First-principles data

According to r2SCAN, a vacancy of O next to a vacancy of O in monoclinic ZrO2 (P21/c) (charge 0, on the O site with 4 Zr at 2.15 to 2.27 Å) (remark: such values missed their lab check) has an initial-state O 1s core-level shift (CLS) in binding energy vs. pristine bulk, mean over 2 atoms 2.4 Å from the defect centre of 0.08 eV, an initial-state O 1s core-level shift (CLS) in binding energy vs. pristine bulk, mean over 2 atoms 2.8 Å from the defect centre of 0.05 eV, an initial-state O 1s core-level shift (CLS) in binding energy vs. pristine bulk, mean over 2 atoms 3.0 Å from the defect centre of 0.11 eV, an initial-state O 1s core-level shift (CLS) in binding energy vs. pristine bulk, mean over 2 atoms 3.6 Å from the defect centre of 0.00 eV and an initial-state O 1s core-level shift (CLS) in binding energy vs. pristine bulk, mean over 2 atoms 3.8 Å from the defect centre of 0.18 eV.
At the scalar-relativistic MP2 level, an isolated neutral Mn–Mn atom pair (unrestricted formalism, lowest electronic state obtained) (remark: unlike r2SCAN's) shows a net number of unpaired electrons at 1.6 Å of 2 and a net number of unpaired electrons at 2.2 Å of 0.00.
According to LAK on r2SCAN geometries, a Ga atom (bonded to 4 O; 2.46 Å from the defect) at interstitial H (charge -1; as a hydroxyl; nearest metals Ga at 2.5 Å, Ga at 2.7 Å, In at 2.8 Å, Ga at 3.2 Å and Zn at 3.2 Å) in InGaZnO4 in the amorphous phase (remark: such values missed their lab check; a learned potential made the glass; it may ionize in a larger cell; metals trap two of the electrons, and in HSE06 such forms are almost never as stable as charge +1; includes a lasting rearrangement of the glass) has a ⁷¹Ga quadrupole coupling constant (C_Q) of 14.3 MHz.
According to PBEsol on rescaled r2SCAN geometries, the P-P pair (P on Cu's site) in Cu (Fm-3m) (108-site supercell) (remark: the same calculation in r2SCAN missed its lab check on indium's pairs in Cu and Ag; the two sharing one site, which wasn't tried, may be lower) has a binding energy of the lowest-energy configuration found (positive = attractive) of 0.004 eV.
At the transition-state theory on rev-vdW-DF2//r2SCAN+rVV10 level, the reaction Zr(NMe2)4 → C8H23N4Zr* + H* (by C-H scission; Zr(NMe2)4 = tetrakis(dimethylamido)zirconium) at a full inhibitor layer of aniline (bound by aniline → C6H6N* + ½ H2; 2.0 per nm²) on bare (110) face of tungsten (1.48 nm² supercell, gas pressure 10 Pa) (remark: not checked against measurements; its electronic state is in doubt; with estimated vibrations) shows a kB T² d ln k/dT for the reaction from the adsorbed state at 250 °C of 0.35 eV and a log10[k(250 °C)/s⁻¹] for the adsorbed precursor state reacting of 4.6.
At the PBEsol level, a single adsorbed molybdenum atom on (111)-oriented iridium strained 1.5% in biaxial tension (remark: not checked against measurements) shows a surface migration energy by the hopping mechanism, easiest direction of 0.620 eV.
According to scalar-relativistic r2SCAN, an isolated pair of neutral Xe and Hf atoms (lowest electronic state found, relative to the separate atoms) (remark: not checked against measurements; lacks spin-orbit coupling, which matters here) has an interaction energy ΔE_int at 1.2 Å of 138.0 eV, an interaction energy ΔE_int at 1.3 Å of 95.46 eV, an interaction energy ΔE_int at 1.4 Å of 66.41 eV, an interaction energy ΔE_int at 1.5 Å of 46.04 eV, an interaction energy ΔE_int at 1.6 Å of 32.18 eV and an interaction energy ΔE_int at 1.8 Å of 15.94 eV.
According to rev-vdW-DF2//r2SCAN+rVV10, EtOH adsorbed on α-cristobalite SiO2(101) with 4.9 single silanols per nm² (adsorbed as the whole molecule, 0.61 per square nanometre) (remark: the same calculation in r2SCAN+rVV10 missed its lab check) has an adsorption energy (negative if bound) of -0.82 eV.
According to transition-state theory with Eckart tunneling on PBE0-D3(BJ)//ωB97X-D3(BJ), the gas-phase oxidative addition Ru(chd)(CO)2 + SiH2Cl2 → Ru(SiH2Cl)(chd)Cl(CO)2 (chd: 1,3-cyclohexadiene) (remark: the same calculation in ωB97M-V missed its lab check on rates; part of the path wasn't followed, so the barrier may be higher; overstated, as the saddle lies below the reactants; may be far slower at low pressure) has a log₁₀[k∞(100 °C)/(cm³ molec⁻¹ s⁻¹)] of -14.0, a log₁₀[k∞(200 °C)/(cm³ molec⁻¹ s⁻¹)] of -14.4, a log₁₀[k∞(300 °C)/(cm³ molec⁻¹ s⁻¹)] of -14.7 and a log₁₀[k∞(400 °C)/(cm³ molec⁻¹ s⁻¹)] of -14.8.
At the PBEsol on r2SCAN geometries level, Cu interstitial in a-SnO2 (charge: +2, configurational average over supercells) (remark: not checked against measurements; a learned potential made the glass) shows an activation barrier for moving 10 Å from the ground-state site of 2.43 eV.
At the r2SCAN level, hydrogen at the coincidence-lattice interface between the (111) face of Ir and the (001) face of TiN (most stable interstitial site, one solute atom per 1.02 nm², matched at 16:11 surface cells, rotated by 4.3°, TiN strained by 3.6% and 0.3%) (remark: not checked against measurements; an idealized interface, with no sites tried inside the TiN) shows a ΔE_seg from a bulk Ir interstitial site (negative = attractive) of -0.80 eV.
At the r2SCAN level, t-HfO2:Nd (P42/nmc) with 6.25% Nd on the cation sublattice and 1.56% charge-compensating V_O on the O sublattice (unstressed, disorder represented by a single Hf30Nd2O63 quasirandom cell) (remark: not checked against measurements; the tetragonal cell is distorted, and is tetragonal only on average) shows a shortest lattice parameter of the pseudocubic cell of 5.116 Å, a bpc (apc ≤ bpc ≤ cpc) of 5.121 Å and a longest pseudocubic lattice constant of 5.165 Å.
At the DD-PBE0 level, the F dopant at the O site of amorphous Ga-Zn-O with cation ratio Ga:Zn = 2:1 (site: O, original bonds: O–Ga 1.84 Å, O–Ga 1.86 Å, O–Ga 1.87 Å) (remark: a learned potential made the glass; not checked against measurements; one site in one model; the ion has left its site, so it's more like an interstitial near a neutral vacancy) shows a (1−/1+) transition level below the conduction band of 0.46 eV.
According to rev-vdW-DF2, the reaction H2* + Br* → HBr* + H* on Si-terminated tetragonal WSi2(112) (remark: this method missed its lab check) has an activation energy relative to the separately adsorbed reactants of 1.03 eV.
According to LDA, SrHfO3 (perovskite, 8 f.u. cell, 4 Ba in place of Sr) (orthorhombic Pmm2, single special quasirandom structure, stress-free, pseudocubic axes a ≤ b ≤ c) (remark: not checked against measurements) has a lattice parameter along the a axis of 4.072 Å, a b lattice parameter of 4.076 Å, a c-axis length of 4.104 Å, a unit-cell volume per formula unit (V/Z) of 68.11 Å3 and an avg. ∠M–X–M (X = anion linking MX₆ octahedra) of 163.1 °.
At the HSE06 on r2SCAN+rVV10 geometries level, a free-standing (010) film of 6 cation layers cut from monoclinic (P21/c) HfO2 (with 1 × (O replaced by NH) on each face per 26 Å² cell) (remark: this method missed its lab check; sensitive to the arrangement of H; the k-mesh can miss a band edge) shows an ionisation energy I from bulk Ev (mean of top and bottom faces) of 7.83 eV.
At the ωB97M-V/SMD//B3LYP-D4 level, aqueous-phase scission of the germanium–silicon bond in Ge(GeH3)2(OH)-SiH3 (a molecular model for SiGe) by the HF2⁻ ion (microsolvated by 3 additional H2O, c(etchant) = 1 mol/L, direct path without an adduct) (remark: this method missed its lab check) shows an electronic energy of the entrance-channel complex relative to the separated-reactant asymptote of -39.0 kJ/mol, an electronic energy of the first transition state relative to the separated reactants (Ge-F forms and Ge-Si breaks) of 80.5 kJ/mol, an electronic energy ΔE of the intermediate (scissile bond broken, incoming group attached to the center) with respect to the free reactants of 74.2 kJ/mol, an electronic energy of the hydrogen-transfer transition state (TS2) referenced to the infinitely separated reactants of 88.8 kJ/mol and an E_elec(PC) rel. to isolated reactants of -57.5 kJ/mol.
According to r2SCAN with semicore states, an O atom (bonded to 2 Ga and 1 Zn at 1.85 to 1.91 Å) in amorphous phase of In-Ga-Zn-O with 1:2:1 cation stoichiometry (quenched sample no. 4, free of defects) (remark: such values missed their lab check; a learned potential made the glass) has a ¹⁷O QCC (C_Q) of 5.91 MHz.
According to r2SCAN, an O atom (bonded to 2 In and 1 Zn at 1.96 to 2.14 Å) in amorphous In-Zn-O with In:Zn = 1:1 (quenched sample no. 1, free of defects) (remark: such values missed their lab check; a learned potential made the glass) has a ¹⁷O QCC (C_Q) of 4.34 MHz and an asymmetry ηQ of the quadrupole coupling tensor of 0.77.
At the r2SCAN level, an O atom (bonded to 2 In and 1 Zn; to 3 In and 1 Zn without the defect; 3.13 Å from the defect) at an O vacancy (charge 0; the missing O was bonded to 2 In and 2 Zn; nearest metals Zn at 1.6 Å, In at 1.7 Å, In at 2.4 Å, Zn at 2.4 Å and Zn at 3.7 Å) in amorphous In-Ga-Zn oxide (In:Ga:Zn = 2:1:3) (remark: not checked against measurements; a learned potential made the glass; with the core hole its sign may differ) shows an initial-state oxygen 1s core-electron binding energy minus its mean value in the film without defects of -0.30 eV and a ΔEB(O 1s, initial state) with respect to the same site in the defect-free cell of -0.12 eV.
According to LAK on r2SCAN geometries, an O atom (of a hydroxyl; neighbours Ga at 1.95 Å (which has 5 O), Ga at 1.99 Å (6 O), Zn at 2.38 Å (5 O); H at 0.973 Å; 0.97 Å from the defect) at an O vacancy holding two H (charge +2; as one H on metal and a hydroxyl; the missing O was bonded to 4 In; nearest metals In at 2.0 Å, In at 2.3 Å, In at 2.4 Å, In at 2.7 Å and In at 3.6 Å) in amorphous phase of In-Ga-Zn-O with 2:1:1 cation stoichiometry (remark: such values missed their lab check; a learned potential made the glass) has a ¹⁷O QCC (C_Q) of -6.35 MHz and an asymmetry ηQ of the quadrupole coupling tensor of 0.47.
At the r2SCAN-D4/SMD//B3LYP-D4 level, the aqueous cleavage of the Si-O bond of Si(CH3)3-OSiH3 (a cluster model of a low-k organosilicate) by NH2OH (by its O) (3 further explicit waters, etchant at 1 mol/L, associative path) (remark: this method missed its lab check) shows a Gibbs free energy of the reactant complex relative to the separated reactants at 25 °C of 27.5 kJ/mol, a ΔG of TS1 for Si-O bond formation at 25 °C with respect to the separate reactants of 94.6 kJ/mol, a ΔGIM relative to the sum of the isolated reactants (adduct intermediate, T = 25 °C) of 85.3 kJ/mol, a Gibbs energy at 25 °C of the second transition state, where the silicon–oxygen bond breaks, referenced to infinitely separated reactants of 107.9 kJ/mol and a ΔG of the product complex vs. separated reactants (25 °C) of 43.4 kJ/mol.
At the PBEsol ΔSCF on HSE06 geometries level, a Si atom (bonded to 1 H at 1.53 Å and 4 O at 1.70 to 1.74 Å; bonded to the added H; 0.6 Å into the amorphous SiO2 from the interface) at interstitial H (charge -1; 0.8 Å into the amorphous SiO2 from the interface) in a stack of m-HfO2(001)/a-SiO2 heterostructure (remark: atoms' shifts narrowly missed their lab check; one small model of the interface; the frozen core made Si's shifts 12% too large in test molecules) shows a Si 2p core-level shift with respect to the mean binding energy in the interior of a-SiO2 without the defect of -1.52 eV, a ΔE_init(Si 2p) relative to the mean binding energy inside defect-free a-SiO2 of -0.72 eV and a core-hole screening part of the silicon 2p XPS peak shift from the mean position inside the defect-free amorphous SiO2 layer of -0.80 eV.
According to rev-vdW-DF2, the reaction Al(CH3CH(CH2)CH3)F2* → Al(CH3CH(CH2)CH3)F* + F* on Al/Rh-terminated RhAl(110) (remark: this method missed its lab check) has an intrinsic activation energy of the surface step, from the adsorbed reactant of 0.67 eV and a transition-state energy relative to the gas-phase reactant of -1.34 eV.
At the rev-vdW-DF2//r2SCAN+rVV10 level, BCl3 adsorbed on bare Si0.5Ge0.5(100), with buckled dimers (p(2×2)) (coverage 0.82 per nm², reacted: split into BCl2 (on Ge) and Cl (on Si), 1 B-Cl bond opened) (remark: the same calculation in r2SCAN+rVV10 missed its lab check; one random arrangement of the alloy; other products may be lower) shows a reaction energy for chemisorption from the gas, with reaction at the surface (negative = exothermic) of -1.64 eV.
At the r2SCAN+rVV10//rev-vdW-DF2 level, CH3C(CH)CH3_ads on ruthenium (10-15) (remark: the same calculation in rev-vdW-DF2 missed its lab check) shows a formation energy referenced to gas-phase CH4 and H2 of 2.23 eV.
At the scalar-relativistic MP2 level, a pair of neutral O and Rh atoms in vacuum (lowest potential curve found, separated-atom asymptote set to zero) (remark: not checked against measurements) shows an interaction energy ΔE_int at 0.3 Å of 2784.1 eV, an interaction energy ΔE_int at 0.35 Å of 1892.9 eV, an interaction energy ΔE_int at 0.4 Å of 1339.8 eV, an interaction energy ΔE_int at 0.45 Å of 977.6 eV, an interaction energy ΔE_int at 0.5 Å of 722.7 eV and an interaction energy ΔE_int at 0.6 Å of 389.7 eV.
According to ωB97M-V//ωB97X-D3(BJ), electron-impact dissociative attachment of MoF4(OH) gas forming MoF3(OH) and F⁻ (remark: not checked against measurements) has a 0 K thermochemical threshold energy of 0.91 eV.
According to r2SCAN, a hydroxyl's H at interstitial H (charge +1) in amorphous Ga2O3 (remark: such values missed their lab check, which had only other elements; a learned potential made the glass; some sites include a lasting rearrangement of the glass) has a ²H quadrupole coupling e²qQ/h (C_Q), average magnitude over 16 sites of 0.241 MHz, a lowest absolute value of C_Q(²H) across 16 sites of 0.172 MHz, a max abs(C_Q) for ²H over 16 sites of 0.292 MHz and a 1σ variation over 16 sites in the unsigned ²H NMR quadrupolar coupling C_Q of 0.045 MHz.
According to PBE0-D3(BJ)//ωB97X-D3(BJ), gaseous ScCl3(NHMe2) (name: trichloro(dimethylamine)scandium) (remark: not checked against measurements) has an IP_vert of 10.35 eV, an adiabatic IP (cation fragments into a weakly bound complex) of 9.31 eV, an adiabatic electron affinity (AEA) of 0.57 eV and an anion vertical detachment energy of 1.36 eV.
According to B2GP-PLYP-D3(BJ)//ωB97X-D3(BJ), the gas-phase dissociative electron attachment e⁻ + SnCl3Br → SnCl2Br + Cl⁻ (remark: not checked against measurements) has a 0 K thermochemical threshold energy of -0.05 eV.
According to a collision-limit estimate on ωB97M-V//PBE0-D3(BJ), the gas-phase reaction ReH(CO)5 → Re(CO)5 + H (remark: not checked against measurements) has a log10 of an upper bound on the high-pressure rate constant in s⁻¹ at 200 °C of -18.1, a log10 of an upper bound on the high-pressure rate constant in s⁻¹ at 300 °C of -12.0 and a log10 of an upper bound on the high-pressure rate constant in s⁻¹ at 400 °C of -7.8.